Crystal  Symmetry  Case  Functional  Remark  Substitution energy [eV]
LaCu7O12  Im-3, #204  substitutional Zn on the Cu site (Zn_Cu) (6-fold site), 1 out of 14  optPBE-vdW  doubtful: it includes the strain energy of another functional's geometry  -1.14
La3Pd4Zn4  C2/m, #12  substitutional Pt on the Pd site (Pt_Pd) (next to 3 La and 6 Zn), 1 out of 12  SevenNet-l3i5 (machine-learned potential)  -  -0.48
Cs2SnCl4Br2  I4/mmm, #139  substitutional Te on the Cl site (Te_Cl), 1 out of 16  DFT-HSE06  -  2.70
Rh4Cu5  I4/mmm, #139  substitutional Al on the Cu site (Al_Cu) (next to 4 Cu and 8 Rh), 1 out of 15  r2SCAN+rVV10  -  -1.79
1T-titanium disulfide  -  substitutional Cr on the Ti site (Cr_Ti), 1 out of 9  DFT-r2SCAN  doubtful: it includes the strain energy of another functional's geometry  2.35
Ru2Pt3  R-3m  Pd substituting for Pt (next to 12 Pt), 1 in 21  PET-OMAD-S (machine-learned potential)  -  -0.12
Zr2TiSnS8  P2/m, #10  substitutional Te on the S site (Te_S) (site 2 of 4), 1 out of 16  PET-OMAD-S (machine-learned potential)  doubtful: it includes the strain energy of another functional's geometry  1.11
mitrofanovite Pt3Te4  -  substitutional B on the Te site (B_Te) (site 2 of 2), 1 out of 16  DFT-r2SCAN  -  1.89
CaPt4Al6  P-6m2, #187  substitutional In on the Al site (In_Al) (5-fold site), 1 out of 18  MACE-MPA-0 (machine-learned potential)  -  1.18
NbRu2Al  Fm-3m, #225  substitutional Bi on the Nb site (Bi_Nb), 1 out of 8  AM05  doubtful: it includes the strain energy of another functional's geometry  2.48
Zr3Pd2Al  P4/mmm  Ta substituting for Zr (next to 4 Al, 4 Pd and 4 Zr), 1 in 12  DFT-PBEsol  -  0.76
Ti2GaN  P6_3/mmc, #194  substitutional W on the Ga site (W_Ga), 1 out of 8  DFT-PBEsol  -  2.24